Task: estimate the r²SCAN result for Ti2La2O5Se2 (space group C2/m).
Answer: mean Bader basin volume (La) 18.3 Å³, mean Bader basin volume (Ti) 7.8 Å³, mean Bader basin volume (O) 15.3 Å³ and mean Bader basin volume (Se) 28.5 Å³

Task: estimate the r2SCAN+rVV10 result for TcK6P4 (space group P63mc).
Answer: mean Bader basin volume (K) 24.4 Å³, mean Bader basin volume (Tc) 18.2 Å³ and mean Bader basin volume (P) 43.2 Å³